Calculated properties

[HISS] V_O + 2 H near the a-SiO2/a-InGaZnO4 interface, d_int = 2.2 Å (in a-InGaZnO4, from interface #2) (remark: one site in one model; a metastable level in HSE06; the glass itself may hold the carrier; the passivant doesn't stay bonded at the defect; includes a wider rearrangement of the stack; an unsure charge correction; the same calculation in HSE06 missed its lab check): E(+3/+2) − EV, with EV of amorphous InGaZnO4 = 2.61 eV
[HSE06] Al-decorated O vacancy (2 adjacent Hf replaced with 2 Al) in the vicinity of the a-HfO2-on-a-InGaZnO4 interface, d_int = 5.7 Å (in a-HfO2, from interface #1) (remark: one site in one model; a metastable level; the glass itself may hold the carrier; the defect moves or rebonds away from this site; this method missed its lab check): E(+1/0) − EV, with EV of amorphous InGaZnO4 = 0.75 eV
[HISS] C replacing O near the interface of an amorphous Al2O3 layer on amorphous InGaZnO4, d_int = 0.1 Å (in a-InGaZnO4, from interface #2) (remark: one site in one model; one charge is only metastable; the glass itself may hold the carrier; the same calculation in HSE06 missed its lab check): E(0/-1) − EV, with EV of amorphous InGaZnO4 = 4.30 eV, E(0/-2) − EV, with EV of amorphous InGaZnO4 = 4.13 eV, E(-1/-2) − EV, with EV of amorphous InGaZnO4 = 3.96 eV